Calculated properties

| compound | space group | case | method | defect formation energy at mid-gap [eV] |
|---|---|---|---|---|
| barium trisulfide | P-42$_1$m | H$_\text{i}$ defect, in the growth that favours it most | r2SCAN+rVV10 with HSE06 band edges | 1.40 |